* HfPtS4 [No. 164], neutral V_S (next to 3 Hf), 24-site supercell, all Δμ = 0 relative to the elemental phases: LDA (remark: doubtful: it includes the strain energy of another functional's geometry) ΔEf 4.52 eV
* Ba2AuGa3Ge4 [No. 115], neutral V_Ga (4-fold site), 30-site supercell, all Δμ = 0 relative to the elemental phases: PBEsol (remark: doubtful) ΔEf 0.30 eV
* Ta3Al2C [P4132], B substituting for C, 1 in 4: LDA calculated energy gap between occupied and unoccupied states 0.000 eV
* Sn3ZnO4 [No. 38], sheet, 1-layer slab: HISS calculated band gap 3.77 eV
* SrCu2Si2 [I4/mmm], (100) surface, 6.2 Å film: SOGGA E_vac − EF 3.84 eV
* Ba2LuBiO6 [Fm-3m], neutral Ba vacancy, 30-atom cell: PBEsol total spin magnetic moment of the cell 2 Bohr magnetons, max. atomic spin moment ms 0.133 Bohr magnetons
* ordered Sn0.1875Si0.8125 [No. 8]: HSE06 calculated largest eigenvalue gap in the neighborhood of the Fermi level 0.721 eV, calculated energy gap between occupied and unoccupied states 0.721 eV
* Hf4NiGe4 [No. 12], (110) surface, 6.9 Å thick layer: r²SCAN average distance from each atom to its closest neighbor 2.548 Å, z_max − z_min of the slab's atomic positions 6.863 Å, smallest interatomic separation 2.378 Å
* Ba2CN2Br2 [No. 12], neutral Br_i, 28-site supercell: r²SCAN greatest distance moved by any host atom 0.439 Å
* Y5NiAu4 [No. 123], (110) surface, 5.0 Å thick layer: HSE06 near-Fermi-level density of states (DOS, window half-width ≈ 0.2 eV) 0.797 states/eV per atom
* Ba2GaSe [No. 63], (001) surface, 4.5 Å thick layer: r²SCAN average distance from each atom to its closest neighbor 2.939 Å, z_max − z_min of the slab's atomic positions 2.591 Å, smallest interatomic separation 2.359 Å
* NaSrLaF6 [No. 143]: SevenNet-0 (machine-learned potential) bulk modulus K 62 GPa
* In5Ga2Te5Se2 [No. 8], Bi_In (site 4 of 5), 1/15 substitution: PBEsol near-Fermi-level density of states (DOS, window half-width ≈ 0.4 eV) 0.415 states/eV per atom
* TaRu2Rh [No. 123], neutral Ru_Rh, 32-site supercell: PBEsol near-Fermi-level density of states (DOS, window half-width ≈ 0.4 eV) 0.958 states/eV per atom
* Pd2In [No. 62], (001) surface, 12.4 Å thick layer: PBEsol surface energy 1.43 J/m2
* Ti3MoCo2 [No. 65]: r²SCAN net magnetization 0.13 μ_B/atom